Simulation summary

low-density non-crystalline InGaZnO₄ (mass density 5.24 g/cm³), O atom (bonded to 2 In and 2 Zn; 2.81 Å from the defect) at an O vacancy (charge +2; the missing O was bonded to 1 In, 1 Ga and 1 Zn; nearest metals Ga at 2.1 Å, In at 2.4 Å, Zn at 2.4 Å, Zn at 2.8 Å and In at 3.2 Å) by DFT (r2SCAN) (remark: not checked against measurements; a learned potential made the glass; without the cell's charged background, about 0.2 eV higher per unit of positive charge; with the core hole its sign may differ) => initial-state O 1s binding-energy shift (relative to its element's mean in the defect-free film) 0.12 eV, initial-state O 1s binding-energy shift (relative to the same atom without the defect) -0.16 eV
the gas-phase dissociation SiMe2(iPr) → SiMe2 + iPr by ωB97M-V//ωB97X-D3(BJ) (remark: not checked against measurements) => bond dissociation energy at 0 K 2.22 eV